Q: What does DFT (r2SCAN) give for a sheet of BeTlSbCl6 (P3) (1 layer) (remark: doubtful)?
A: The conduction band minimum below the vacuum level is 1.69 eV.

Q: What does SevenNet-l3i5 (machine-learned potential) give for N_i^0 in TiNbCo4 (C2/m) (supercell size: 36 atoms, reference: pure elements)?
A: The formation energy is -0.47 eV.

Task: estimate the v2-sregTM result for a vanadium-for-titanium substitution in TiTaAlC (P-6m2) (1 of 8 replaced).
Answer: density of electronic states g(E) within roughly 0.4 eV on either side of the Fermi level 0.352 states/eV per atom

Task: estimate the DFT (PBEsol) result for AgAuSn2Sb2 (Pca2_1).
Answer: density ρ 8.745 g/cc, mean nearest-neighbor separation 2.719 Å, length of lattice vector a 6.753 Å, cell length b 6.722 Å, c-axis lattice parameter 13.15 Å and Au–neighbour distance averaged over the 6 closest atoms 2.744 Å

Task: estimate the DFT (PBEsol) result for a (100) film of SrZn2Al2 (thickness: approx. 8 Å, indexing: ordered cell, substitution: In for outermost Al).
Answer: mean nearest-neighbor separation 2.694 Å, thickness t measured between outermost atomic centres 6.585 Å and distance from a substituted site to the nearest host atom in the film 2.679 Å

Task: estimate the DFT (r2SCAN) result for Mo_W in TaWSe4 (P-6m2) (1 of 4 replaced).
Answer: density of electronic states g(E) within roughly 0.4 eV on either side of the Fermi level 0.361 states/eV per atom

Task: estimate the DFT (PBEsol) result for the (110) facet of ordered PbSnS1.5Se0.5 (P4mm) (5.9 Å slab).
Answer: γ_surf 0.14 J/m2

Task: estimate the DFT (r2SCAN) result for Au substituting for Hg (7-fold site) in CsHg (P-1) (1 in 16).
Answer: density of electronic states g(E) within roughly 0.4 eV on either side of the Fermi level 0.691 states/eV per atom